First-principles data

formula; system; method; remark; result
the reaction Ni(tmeda)Cl2* + Al(C2H5)2* → Ni(tmeda)Cl* + Al(C2H5)2Cl* on Al/Ni-terminated NiAl(110); tmeda: tetramethylethylenediamine; optB88-vdW//rev-vdW-DF2; "the same calculation in rev-vdW-DF2 missed its lab check; further bonds break past the saddle"; transition-state energy relative to the separately adsorbed reactants 0.11 eV
surface reaction CH₂CCHCH(ads) + O(ads) → CH₂CCHC(ads) + OH(ads) on Rh(111); -; r2SCAN+rVV10//rev-vdW-DF2; "the same calculation in rev-vdW-DF2 missed its lab check; the slab's lower magnetic state isn't used"; transition-state energy relative to the separately adsorbed reactants 1.41 eV
surface reaction CH₂CH(CH₂)O(ads) + O(ads) → CH₂CH(CH)O(ads) + OH(ads) on Mo(111); -; RPBE//rev-vdW-DF2; -; transition-state energy relative to the separately adsorbed reactants 1.23 eV
the reaction Ti(N(CH3)2)2* + H* → Ti(N(CH3)2)* + HN(CH3)2* on Si-terminated C49-TiSi2(021) (axes a < c < b); -; rev-vdW-DF2; "this method missed its lab check; the saddle is only one stage's, and another may be higher; DFT didn't follow the whole path"; transition-state energy relative to the separately adsorbed reactants 1.51 eV
reaction Ir(cod)(Cp)* + O* → Ir(cyclo[CCHCHCHCH])(cod)* + OH* on Ir(111); cod: 1,5-cyclooctadiene; RPBE//rev-vdW-DF2; "a lower path, on which other bonds change too, may exist; only an estimate, as no saddle converged"; transition-state energy relative to the separately adsorbed reactants 0.60 eV
Langmuir–Hinshelwood step NH₃* + O* → NH₂* + OH* on the (0001) surface of Ru precovered with 5.9 O per nm²; cell cross-section 1.02 nm^2; RPBE//rev-vdW-DF2; -; "transition-state energy relative to the separately adsorbed reactants 1.31 eV; E_a,rev (from separately adsorbed products) 0.42 eV; transition-state destabilization relative to the clean surface, both energies referenced to the gas (positive = less stable) 0.56 eV"
the reaction Ti(N(CH3)2)2(NH)* + H* → Ti(N(CH3)2)(NH)* + HN(CH3)2* on N/Ti-terminated TiN(100); -; optB88-vdW//rev-vdW-DF2; "the same calculation in rev-vdW-DF2 missed its lab check; the saddle is only one stage's, and another may be higher; DFT didn't follow the whole path"; transition-state energy relative to the separately adsorbed reactants 1.59 eV
surface step MoF₅* + SiCl₃* → MoF₄* + SiCl₃F* on the silicon-terminated (112) face of tetragonal MoSi₂; -; rev-vdW-DF2; "this method missed its lab check; a lower path, on which other bonds change too, may exist; further bonds break past the saddle"; transition-state energy relative to the separately adsorbed reactants 0.83 eV
the reaction MoO2Cl2* + SiH3* → MoO2Cl* + SiH3Cl* on Si-terminated Mo3Si(110); -; optB88-vdW//rev-vdW-DF2; the same calculation in rev-vdW-DF2 missed its lab check; transition-state energy relative to the separately adsorbed reactants 0.83 eV
reaction H2* + Cl* → HCl* + H* on Si-terminated MnP-type RhSi(011) (axes b < a < c); -; RPBE//rev-vdW-DF2; -; transition-state energy relative to the separately adsorbed reactants 1.13 eV
conversion of adsorbed Al(CH₃)₃I and adsorbed TiI₃ into adsorbed Al(CH₃)₂I and adsorbed Ti(CH₃)I₃ on Al-terminated Al₃Ti(110); -; r2SCAN+rVV10//rev-vdW-DF2; "the same calculation in rev-vdW-DF2 missed its lab check; may include the slab's own magnetism; only an estimate, as no saddle converged"; transition-state energy relative to the separately adsorbed reactants 0.45 eV
the reaction acac* + CH3CH2OH* → Hacac* + CH3CH2O* on Ni(111); Hacac: acetylacetone (enol), acac: acetylacetonate; r2SCAN+rVV10//rev-vdW-DF2; "the same calculation in rev-vdW-DF2 missed its lab check; a lower minimum lies just before the saddle"; transition-state energy relative to the separately adsorbed reactants 0.04 eV